formula, case, theory, remark, QCC C_Q for In-115 [MHz], quadrupolar asymmetry
amorphous InGaZnO4 of low density (5.24 g/cm³), "In atom (bonded to 5 O; 3.29 Å from the defect) at an O vacancy (charge +2; the missing O was bonded to 1 In, 1 Ga and 1 Zn; nearest metals In at 2.2 Å, Zn at 2.7 Å, Ga at 2.8 Å, Zn at 3.0 Å and Zn at 3.2 Å)", r2SCAN, "such values missed their lab check, which had only other elements; a learned potential made the glass", -189, 0.28